First-principles data

crystal  symmetry  method  density of states at the Fermi energy [per eV per atom]
LaMnRu  Imma  r2SCAN meta-GGA  0.68